Computed values

tetragonal V<sub>4</sub>PdO<sub>9</sub> (space group P4/n)
functional: r²SCAN+U
V/N: 11.7 Å3/atom

orthorhombic CuPdMo<sub>2</sub> (space group Pmma)
functional: r2SCAN
V/N: 14.6 Å3/atom

orthorhombic W<sub>2</sub>TaN<sub>5</sub> (space group Pbca)
functional: r2SCAN
V/N: 10.6 Å3/atom

tetragonal Sc<sub>2</sub>Mg<sub>2</sub>BaN<sub>4</sub> (space group P4/m)
functional: r2SCAN
V/N: 14.9 Å3/atom